1. gas-phase reaction CuCl → Cu + Cl: a collision-limit estimate on CCSD(T)//PBE0-D3(BJ) with Lindemann falloff (remark: not checked against measurements; the program warned about an electronic state) log k upper limit (base 10, k in s⁻¹) at 300 °C and 100 Pa N2 -26.0
2. the gas-phase reaction Co(Me-amd)2 → CoH(Me-amd) + CH3NC(CH3)NCH2, Me-amd: N,N'-dimethylacetamidinate: transition-state theory on ωB97M(2)//ωB97M-V with Lindemann falloff (remark: the same calculation in ωB97M-V missed its lab check on main-group rates; the saddle lies below the separated products; a ground state's spin is unsure; a bond opens before this saddle, over an unknown barrier) log k upper limit (base 10, k in s⁻¹) at 300 °C and 100 Pa N2 -4.0